Calculated properties

| crystal | symmetry | system | theory | remark | substitutional energy [eV] |
|---|---|---|---|---|---|
| La4Ga2Al | No. 166 | Cu_Ga defect, 1-in-8 replacement | BLYP | doubtful: it includes the strain energy of another functional's geometry | 1.0 |